DFT results

Calculations on the band of the rock of NH2 bonded to Si (4 modes per cell) at the reacting site before the step N-H* + HfCl4 → N-HfCl3* + HCl on Si(100)-2×1 saturated with one NH₂ and one H per dimer (NH₂ groups aligned on one side of the row) (lateral cell size 1.2 nm²) with PBEsol yield a harmonic band position averaged over modes with intensities as weights of 830 cm-1.

Calculations on the band of the rock of CH3 bonded to O (4 modes per cell) at the reacting site after the step O-H* + SiPh(OMe)3 → O-SiPh(OMe)2* + MeOH on low-cristobalite SiO₂(101) (single-silanol coverage: 4.9 nm⁻²) (lateral cell size 1.6 nm²) with r²SCAN+rVV10 (remark: such values missed their lab check in r2SCAN+rVV10; the product may have lower forms) yield a harmonic band position averaged over modes with intensities as weights of 1195 cm-1 and a harmonic frequency ω of the deuterated analog (D for H) of 920 cm-1.